RPBE//rev-vdW-DF2 gives the BO adsorbate on Ir(111) (remark: the same calculation in rev-vdW-DF2 missed its lab check) a formation energy (against BH3(g), H2O(g) and H2(g)) of -1.67 eV.
r2SCAN gives interstitial oxygen in amorphous InGaZnO4 quenched at 270 K/ps (at a site where it rests at charge 0 as a peroxide ion, with O bonded to Ga at 1.84 Å, Zn at 2.01 Å, and O bonded to In at 2.13 Å, Fermi level at the conduction band minimum, against ½O2) (remark: a learned potential made the glass; not checked against measurements, and a related check on crystals missed; a single hole may be bound too weakly; one site in one model; a lower form of another sort isn't counted) a formation energy (charge -1) of 0.30 eV.
rev-vdW-DF2 gives atomic O adsorbed on Ru(0001) precovered with 9.8 O per nm² (1.02 nm² cell) (remark: this method missed its lab check on clean surfaces) a formation energy (against H2O(g) and H2(g)) of 0.31 eV and a change in adsorption energy from the clean surface (positive if weaker) of 0.95 eV.
RPBE//rev-vdW-DF2 gives the Rh(CH2CHCH2)2 adsorbate on Rh(211) (remark: the same calculation in rev-vdW-DF2 missed its lab check) a formation energy (against Rh(s), CH4(g) and H2(g)) of 5.97 eV.
RPBE//rev-vdW-DF2 predicts that Al(CH3)Br adsorbed on Mo(321) (remark: the same calculation in rev-vdW-DF2 missed its lab check; some starts fell apart, so it may be short-lived) has a formation energy (against Al(s), HBr(g), CH4(g) and H2(g)) of -1.88 eV.
RPBE//rev-vdW-DF2 predicts that Ru(tmm) adsorbed on Al-terminated RuAl(100) (tmm: trimethylenemethane) (remark: the same calculation in rev-vdW-DF2 missed its lab check) has a formation energy (against Ru(s), CH4(g) and H2(g)) of 4.80 eV.
rev-vdW-DF2 gives Zr(CH3NCH2)(N(CH3)2)2Cp adsorbed on Si-terminated ZrSi2(021) (axes c < a < b) (remark: this method missed its lab check) a formation energy (against Zr(s), CH4(g), NH3(g) and H2(g)) of 7.19 eV.